1. Ag2Al (Cm), neutral missing silver atom (v_Ag) (site 1 of 4), 36-atom host supercell, Al-rich regime: TM (remark: doubtful: it includes the strain energy of another functional's geometry) formation energy E_f 1.2 eV
2. AlCl3, substitutional lead impurity at the aluminum site (Pb_Al) in a sheet, substituted fraction x = 1/8: mBEEF ionization energy 7.3 eV
3. RbSnInCl6 (P312), (11-20) surface, 3.5 Å film: PET-OMAD-S (machine-learned potential) surface energy σ 0.1 J m-2
4. MnNi4Ge6 (I-42m): HSE electronic density of states near the Fermi level (within about 0.4 eV) 0.325 states/eV per atom, electron spin polarization in an energy window around EF -13.31 %, largest local magnetic moment (spin contribution) 4.458 μB
5. CrIr8 (I4/mmm): HSE electronic density of states near the Fermi level (within about 0.4 eV) 0.681 states/eV per atom
6. NbIr3 (P63/mmc), (10-10) slab, 9.6 Å thick film: rVV10+SOC E_vac − EF 4.9 eV
7. MoSe2 (Pa-3): r²SCAN enthalpy of formation -0.3 eV/atom; vs measured: MoSe2 (P63/mmc): formation enthalpy -234.4 kJ/mol (298 K, fluorine combustion calorimetry)
8. IrCo (I41/amd): PET-OMat-S (machine-learned potential) compression modulus 182 GPa
9. Sc2C (P-3m1): HISS electronic density of states near the Fermi level (within about 0.4 eV) 0.498 states/eV per atom
10. AuCuNi3Sn2 (Cm): r²SCAN calculated bandgap 0.0 eV
11. Na2AlBS4 (C2): HSE06+BSE lowest direct exciton binding energy 0.648 eV, reflectivity at 589 nm 15.73 %, real refractive index (589 nm) 2.315
12. TeP2O6Cl2 (P-3): HLE16 average high-frequency dielectric constant 2.668, orientationally averaged refractive index in the long-wavelength limit 1.633, birefringence Δn (ne − no) -0.045
13. VSnPtSe6 (Cm), freestanding sheet, layer count 1: HSE06+D3(BJ) net magnetic moment μ 0.1 μB per atom
14. ZnS (P3m1), Fe substituting for Zn (site 1 of 8), 1 in 24: r2SCAN+rVV10 (remark: doubtful: the run may have ended in a false, metastable or unconverged electronic or spin state) ΔE_sub 1.3 eV
15. Nb4Au (C2/m), (001) slab, 21.7 Å thick film: PET-OMat-S (machine-learned potential) surface energy σ 2.0 J m-2
16. zinc-blende CdSe (F-43m), substitutional carbon impurity at the selenium site (C_Se), substituted fraction x = 1/16: r²SCAN (remark: doubtful) largest local magnetic moment (spin contribution) 0.882 μB